At the r2SCAN+D4 level, La$_{2}$Al$_{2}$Se in R$\bar{3}$m, No. 166 shows a density of states within about 0.2 eV of the Fermi energy of 0.418 states/eV per atom. According to PBEsol, a monoclinic Sr$_{2}$ScSbO$_{6}$(010) slab (5.7 Å slab) has a specific surface energy of 1.24 J m⁻². According to rMS-RPBEl, Cu3AsS4 in I-42m (remark: doubtful: the average over energy may be far from the value at the Fermi level itself, and can even change the other way) has a density of states within about 0.4 eV of the Fermi energy of 0.184 states/eV per atom. According to r2SCAN, a TiCoAl(001) slab in Cmcm, No. 63 (4.0 Å slab) has a vacuum work function of 4.15 eV. At the MS-B86bl level, a (0001)-oriented film of CoCu$_{4}$ (approximately 10 Å thick, {111} in cubic notation, with iron replacing the outermost copper) shows a magnetic moment per atom of 1.51 μ_B/atom. At the LDA (VWN) level, an AgAl(001) slab in Fd$\bar{3}$m, No. 227 (10.0 Å slab) (remark: doubtful: it includes the strain energy of another functional's geometry) shows a specific surface energy of 1.29 J m⁻². According to r2SCAN, Ru$_{3}$Pt$_{3}$Ag$_{4}$Cu$_{4}$ in P$\bar{1}$, No. 2 has a ΔH$_{f}$ of 0.13 eV per atom. At the BEEF-vdW level, SnPtO$_{4}$ in Cmmm, No. 65 shows a mean atomic volume of 12.1 Å^3/atom.